2H-BaNiO3 (P63/mmc), Na substituting for Ba, 1 in 6 | PBEsol | cell parameter a 5.550 Å | c 4.783 Å | average distance from the dopant site to its 12 nearest neighbors 2.880 Å | atomic volume change ΔΩ/Ω0 -1.158 %
HfZrO (P3m1) | PBEsol | stiffness matrix element C33 310.9 GPa | stiffness matrix element C44 105.4 GPa | polycrystalline Poisson's ratio ν (Hill average) 0.267 | polycrystalline longitudinal sound velocity 5.540 km/s | polycrystalline shear wave velocity 3.122 km/s | elastic-constant Debye temperature TD 416.0 K
Mg2Ir2Li3Zn (C222) | LDA | cell volume per atom 13.5 Å^3/atom
Y2ZrAs3 (I4/mmm) | PET-OMat-S (machine-learned potential) | stiffness matrix element C44 35.31 GPa | polycrystalline Poisson's ratio ν (Hill average) 0.248 | polycrystalline longitudinal sound velocity 5.133 km/s | polycrystalline shear wave velocity 2.970 km/s | elastic-constant Debye temperature TD 344.8 K